L12 AuAg3 (Pm-3m)
functional: LDA (VWN)
DOS within ~0.2 eV of EF: 0.262 states/eV per atom

CrB-type ZrNi(0 0 1) surface, slab thickness = 10.2 Å
functional: DFT (r2SCAN)
DOS within ~0.2 eV of EF: 0.797 states/eV per atom

CoSn2 (I4/mcm), (101) surface, 8.2 Å film
functional: r²SCAN+rVV10
DOS within ~0.2 eV of EF: 0.628 states/eV per atom

rock-salt AlAs (Fm-3m), (001) surface, 13.1 Å film
functional: PBEsol+SOC
remark: doubtful
DOS within ~0.2 eV of EF: 0.406 states/eV per atom